formula & space group & method & remark & highest phonon wavenumber at q = 0 (without LO–TO splitting) [cm^-1] \\
\hline
CsY$_{2}$H$_{7}$ & No. 65 & SevenNet-l3i5 (machine-learned potential) & without LO-TO splitting & 1429 \\
Ta$_{5}$WMo$_{6}$ & No. 71 & EAM (force field) & without LO-TO splitting & 238 \\